{"formula": "silicon-I", "case": "Cr in an interstitial position neighboring a substitutional Ge atom, charge +1, spin 5/2, about C2v symmetry, nucleus: Si with 3 Si at 2.33 to 2.41 Å, 1 Ge at 2.46 Å and 1 Cr at 2.49 Å, 2.49 Å from the atom with the most spin, mean of 2 alike", "xc": "PBEsol on HSE06 geometries", "Voronoi spin population of the atom [electrons]": 0.126}